First-principles data

r2SCAN+rVV10 run on SrGeS₂ [No. 14] finished: net magnetization = 0.00 Bohr magnetons per atom
r2SCAN+rVV10 run on Ti₂Mo₃Si₃ [No. 42] finished: ΔHf = -0.64 eV atom⁻¹
HSE run on cubic K₂Sn₂O₃ finished: calculated minimum direct energy gap = 1.78 eV
r²SCAN run on YIn2 [P6/mmm] finished: ΔE vs. competing phases = 47 meV/atom, density of states at the Fermi energy = 0.45 per eV per atom
r²SCAN run on Y₂RhH₂ [No. 139] finished: net magnetization = 0.00 Bohr magnetons per atom
r²SCAN run on Ba2CuSe [P3m1] finished: ΔHf = -1.16 eV atom⁻¹
r2SCAN+rVV10 run on BaPb₂S₃ [No. 71] finished: CBM effective mass = 0.33 m_0
r2SCAN+rVV10 run on Tl2MnTcCl6 [C2/m] finished: ΔHf = -1.13 eV atom⁻¹
GGA-PBEsol run on CaPtSi3 [I4mm] finished: resistivity of a square wire of width 8 nm at 300 K = 37.3 micro-ohm cm
r²SCAN run on Pb₂CuIn₃Se₇ [No. 8] finished: ε(0) = 43.2
r2SCANh run on LiCa₃NbN₄ [No. 52] finished: net magnetization = 0.00 Bohr magnetons per atom
BSE on r2SCAN run on nitrosyl fluoroborate ((NO)(BF₄)) [No. 8] finished: X-ray linear dichroism (XLD) at the nitrogen K edge = 25.959 Mb, BSE depth of the lowest-energy N K-edge XAS peak below the CBM = 8.4 eV